Q: What does hybrid DFT (HSE06) give for a neutral Si vacancy in Sc2SiO5 [I41/amd] (32-atom cell) (remark: doubtful)?
A: The calculated maximum gap around the Fermi energy is 2.837 eV.

In the lab, undoped AgGaSe2 (chalcopyrite, I-42d) shows a band gap of 1.74 eV (direct).
Task: estimate the hybrid DFT (HSE06) result for Pb substituting for Ga in chalcopyrite AgGaSe2 [I-42d] (1 in 8).
Answer: calculated maximum gap around the Fermi energy 0.675 eV and calculated energy gap between occupied and unoccupied states 0.000 eV

Q: What does hybrid DFT (HSE06) give for a N substitutional on O (N$_{\mathrm{O}}$) (site 4 of 4) in tetragonal barium strontium titanium oxide (BaSr$_{2}$Ti$_{3}$O$_{9}$) [P4/mmm] (11.1% N) (remark: doubtful: the cell's symmetry or starting geometry may have kept it from a lower structure)?
A: The calculated maximum gap around the Fermi energy is 0.681 eV and the calculated energy gap between occupied and unoccupied states is 0.000 eV.

Task: estimate the DFT (r2SCAN) result for a neutral Hf-on-Sn antisite defect (Hf$_{\mathrm{Sn}}$) (site 1 of 2) in monoclinic HfSn$_{2}$GeO$_{8}$ [Cm] (36-atom cell).
Answer: calculated maximum gap around the Fermi energy 3.356 eV and calculated energy gap between occupied and unoccupied states 3.356 eV

Q: What does r2SCAN+D4 give for a S substitutional on As (S$_{\mathrm{As}}$) (site 1 of 2) in trigonal Al$_{3}$PAsSb [P3m1] (1 in 8) (remark: doubtful)?
A: The calculated maximum gap around the Fermi energy is 0.310 eV.

Task: estimate the hybrid DFT (HSE06) result for the neutral Cr vacancy (V$_{\mathrm{Cr}}$) in rhombohedral manganese chromium iron oxide (Mn$_{2}$Cr$_{3}$FeO$_{8}$) [R-3m] (28-atom cell).
Answer: calculated maximum gap around the Fermi energy 0.579 eV, calculated energy gap between occupied and unoccupied states 0.033 eV, total magnetic moment per cell 2 μB and max. atomic spin moment m$_{s}$ 4.196 μB

Task: estimate the hybrid DFT (HSE06) result for a Bi substitutional on Sb (Bi$_{\mathrm{Sb}}$) in monoclinic cesium potassium silver antimonide (CsKAgSb) [P2$_{1}$/m] (1 in 8).
Answer: calculated maximum gap around the Fermi energy 1.603 eV and calculated energy gap between occupied and unoccupied states 1.603 eV

In the lab, undoped SrSnO3 (orthorhombic perovskite, Pnma) shows a band gap of 4.27 eV (indirect).
Q: What does HISS+SOC give for a Pt substitutional on Sn (Pt$_{\mathrm{Sn}}$) in orthorhombic SrSnO$_{3}$ (strontium tin oxide) [Imma] (1 in 6)?
A: The calculated maximum gap around the Fermi energy is 4.371 eV and the calculated energy gap between occupied and unoccupied states is 4.371 eV.